Calculated properties

| compound | symmetry | case | method | remark | result |
|---|---|---|---|---|---|
| SnSSe | - | ultrathin sheet | r2SCAN | doubtful | CBM depth below vacuum 4.94 eV |
| rhombohedral GeSi3C3Sn | R3m, #160 | - | PET-OMAD-S (machine-learned potential) | - | bulk elastic modulus 138 GPa |
| tetragonal PbAl2HfO6 | P4/mmm, #123 | - | HSE06@PBE | - | calculated direct band gap 4.092 eV |
| trigonal Pt2SSe2Te | P3m1, #156 | - | PBE+D3(BJ) | - | calculated bandgap energy 0.00 eV |
| trigonal ordered Sc0.5Al0.5N | P3m1, #156 | - | PET-OMat-S (machine-learned potential) | - | average volume per atom 12.6 Å³ per atom |
| CoFe2O4 | Fd-3m | at 20 GPa | optB86b-vdW | - | electronic density of states near the Fermi level (within about 0.4 eV) 0.779 states/eV per atom; spin polarization around the Fermi energy -81.56 %; largest on-site spin moment 2.181 μB |
| monoclinic V5P4Br4 | Cm, #8 | -1% biaxial strain in the (001) plane | MACE-MPA-0 (machine-learned potential) | - | strain energy E_s 0.768 meV atom⁻¹; avg. in-plane stress (+ = tension) -0.609 GPa |
| BaCO3 | P63/mmc | - | SevenNet-l3i5 (machine-learned potential) | - | relative total energy (Pnma phase taken as zero) 95.55 meV atom⁻¹ |